BaSrW2O8 (I-4m2)
functional: PBEsol
incompressibility: 62 GPa

NaAg₃ZrSe₄ (P4̄3m, No. 215)
functional: MACE-MPA-0+D3(BJ) (machine-learned potential)
incompressibility: 38 GPa

ordered Ga₀.₂Al₀.₈P (Imm2, No. 44)
functional: GFN1-xTB (tight binding)
incompressibility: 67 GPa

ZrNi₆Si₄ (P6̄m2, No. 187)
functional: MACE-MPA-0 (machine-learned potential)
incompressibility: 174 GPa

Zn2Hg2SeTe3 (Pmm2)
functional: PBEsol
incompressibility: 48 GPa

Na2CdSiSe4 (I-4)
functional: PBEsol
incompressibility: 26 GPa

Hf2PdAu (Fm-3m)
functional: HSE06
incompressibility: 155 GPa

ordered In₀.₅Ga₀.₅BiO₄ (P1̄, No. 2)
functional: PBEsol
incompressibility: 149 GPa

Mg2AuGa3 (Pmm2)
functional: PET-OMat-S (machine-learned potential)
remark: doubtful: it relaxed to a cell whose proportions differ from the given one's by over 8%
incompressibility: 59 GPa

WNb2Mo5 (I4/mmm)
functional: PBEsol
incompressibility: 261 GPa

ScAgSSe (R3̄m, No. 166)
functional: PBEsol
incompressibility: 77 GPa

Nb₄B₂SnS (P6̄m2, No. 187)
functional: PET-OMat-S (machine-learned potential)
incompressibility: 157 GPa

Rb₂CdF₂Cl₂ (I4/mmm, No. 139)
functional: PBEsol
incompressibility: 27 GPa

Rb₂KIrO₆ (Fm3̄m, No. 225)
functional: PBEsol
incompressibility: 41 GPa

TiSiC₂ (P6₃mc, No. 186)
functional: PET-OMAD-S+D3(BJ) (machine-learned potential)
incompressibility: 187 GPa

TiIrCoAl (F4̄3m, No. 216)
functional: PBEsol
incompressibility: 219 GPa